First-principles data

Crystal; Symmetry; Case; Theory; Remark; Result
PdTh2; I4/mcm; on the lattice of Th2Cu; r²SCAN; -; "average nearest-neighbor distance 3.016 Å; mean distance between the palladium site and the 10 closest atoms 3.048 Å"
ZrHf3O8; Cm; on the lattice of ZrTi3O8; GGA-PBEsol; -; "average nearest-neighbor distance 1.956 Å; mean distance between the hafnium site and the 6 closest atoms 1.991 Å"
GaCu2ScO4; P-3m1; on the lattice of ScCu2InO4; DFT-LDA; -; "average nearest-neighbor distance 1.900 Å; mean distance between the gallium site and the 6 closest atoms 2.083 Å"
Sn2HfS4Se2; -; two-dimensional crystal, +2.4% biaxial strain in its plane; GGA-PBE; -; "average nearest-neighbor distance 2.622 Å; distance between the outermost atomic planes 3.123 Å; shortest bond length from Se to its first coordination sphere 2.714 Å; largest Se–ligand distance in the first coordination shell 2.792 Å"
GaInCd3O6; R3m; on the lattice of Cd3InAlO6; GGA-PBEsol; -; "average nearest-neighbor distance 2.128 Å; mean distance between the gallium site and the 6 closest atoms 2.163 Å"
VMoC; P3m1; on the lattice of TaVC; GGA-PBE; -; "average nearest-neighbor distance 2.087 Å; mean distance between the molybdenum site and the 3 closest atoms 2.133 Å"
CuGaS2; P3m1; +2% biaxial strain in the (0001) plane; GGA-PBEsol; doubtful; "average nearest-neighbor distance 2.265 Å; shortest bond length from S to its first coordination sphere 2.235 Å"
6H-silicon carbide; -; +5.4% shear strain between [11-20] and [0001]; GGA-PBE; -; "average nearest-neighbor distance 1.880 Å; shortest bond length from Si to its first coordination sphere 1.879 Å; largest Si–ligand distance in the first coordination shell 1.915 Å"